DFT results

r²SCAN+rVV10 predicts that InSn2Bi [#122] has a D(EF) of 0.11 per eV per atom.

DFT (r2SCAN) predicts that Pd2AgGa8 [#12] has a D(EF) of 0.25 per eV per atom.

DFT (r2SCAN) predicts that Fe7Ga [I4/mmm] has a D(EF) of 0.53 per eV per atom.

DFT (r2SCAN) gives Zr5Co2Rh [I4/mcm] a D(EF) of 1.00 per eV per atom.